RPBE run on Rh2Si (Pnma), off-center N on Si's site (remark: not checked against measurements) finished: formation energy relative to the most stable N site in the extreme Rh-rich limit, where a native defect has zero formation energy = 0.00 eV, formation energy relative to the most stable N site in the extreme Si-rich limit, where a native defect has zero formation energy = 1.63 eV, formation energy relative to the most stable N site, at the midpoint of the chemical potential range = 0.09 eV
r2SCAN+rVV10 run on Gd-doped layered hexagonal GaN (16.7% of cation sites, layers held flat), εxx = εyy = +3% referred to the wurtzite phase's (0001) plane, one SQS realization, Ga40Gd8N48 finished: mean Bader net atomic charge on gallium = 1.66 e, mean Bader net atomic charge on gadolinium = 1.91 e, mean Bader net atomic charge on nitrogen = -1.70 e